- gaseous Ni(OH)(Me-amd)⁻, doublet, anion of: (N,N'-dimethylacetamidinato)(hydroxo)nickel: ωB97X-D3(BJ) Ni-O distance 1.869 Å, shortest Ni-N distance (center to ligand) 2.103 Å, longest Ni-N distance (center to ligand) 2.122 Å, N-Ni-N angle 63 degrees, smallest N-Ni-O angle 147 degrees, largest N-Ni-O angle 150 degrees
- gaseous Ni(thd)2, thd: 2,2,6,6-tetramethyl-3,5-heptanedionato: PBE0-D3(BJ) (remark: a ground state's spin is unsure) Ni-O distance (centre to ligand) 1.852 Å, intrinsic atomic orbital charge on the central Ni 1.09 e, Bader charge on the central Ni 1.18 e